When Rh(hfac)(CO)2 adsorbed on Rh(111) precovered with 11.4 Al per nm² (1.57 nm² cell, hfac: hexafluoroacetylacetonate) is calculated with RPBE//rev-vdW-DF2 (remark: the same calculation in rev-vdW-DF2 missed its lab check on clean surfaces; the surface itself rearranges; it may split as it lands; the layer has a lower arrangement that the search missed; the search may have missed a lower arrangement of the layer), the adsorption energy (negative if bound) is -3.27 eV.

We ran DD-PBE0 on HSE06 geometries on Fe on Ga's site next to Sc on Ga's site in wurtzite GaN [P63mc] (charge 0, spin 5/2, about C1 symmetry, nucleus: Fe with 4 N at 1.94 to 1.97 Å, part of the defect and with the most spin) (remark: transition-metal guests' couplings missed their lab check; the orbital term is left out, and may be large) and found that its isotropic ⁵⁷Fe hyperfine coupling a is -14.5 MHz and its axial ⁵⁷Fe hyperfine coupling b (A∥ = a + 2b) is 0.10 MHz.

When random substitution of cobalt by aluminum in cobalt monoaluminide [Pm-3m, #221] (12% of Co sites or 6.1 defects per 100 total sites, initial magnetic moments parallel, no phonons, isotropic average) is calculated with r2SCAN + Kubo-Greenwood on PBEsol geometries (remark: this functional tends to overestimate metals' moments), the residual resistivity of one spin channel alone (spin parallel to the starting moments) is 83 μΩ cm and the residual resistivity of one spin channel alone (spin antiparallel to the starting moments) is 260 μΩ cm.

When Mg on Si's site next to P on C's site in 4H-SiC [P63mc] (4H polytype, charge 0, spin 1/2, on the quasi-cubic site of C and the quasi-cubic site of Si, about Cs symmetry, nucleus: C with 3 Si at 1.85 to 1.88 Å and 1 Mg at 2.13 Å, with the most spin) is calculated with r2SCAN on HSE06 geometries, the net spin on the atom (in its Voronoi cell) is 0.505 electrons.

When the surface reaction HI* + O* → OH* + I* on the Cu(111) surface is calculated with harmonic transition-state theory on RPBE//rev-vdW-DF2 (remark: probably too high; no saddle, as the path falls straight to the products), the log10 of the forward rate constant in s⁻¹ (200 °C, per site at unit coverages) is 13.0, the log10 of the forward rate constant in s⁻¹ (300 °C, per site at unit coverages) is 13.1 and the log10 of the forward rate constant in s⁻¹ (400 °C, per site at unit coverages) is 13.1.

When the reaction CH3NC(CH3)NCH* → CH2NC(CH3)NCH* + H* on Al/Ru-terminated RuAl(110) is calculated with r2SCAN+rVV10//rev-vdW-DF2 (remark: not checked against measurements; the slab's lower magnetic state isn't used), the reaction energy (each species adsorbed separately) is -0.13 eV.

We ran PW6B95-D3(BJ)//ωB97X-D3(BJ) on the product complex of the gas-phase silylation Al(CH3)2Cl + Si2Cl6 → Al(SiCl3)(CH3)Cl + SiCl3CH3 (singlet) (remark: not checked against measurements) and found that its enthalpy at 298 K relative to the separated reactants is -72.4 kJ/mol.

We ran ωB97M-V//ωB97X-D3(BJ) on the gas-phase dissociation WF6(thf)⁻ (in loosely held pieces) → WF5(thf) + F⁻ (thf: tetrahydrofuran) (remark: not checked against measurements) and found that its dissociation energy at 0 K is 3.57 eV.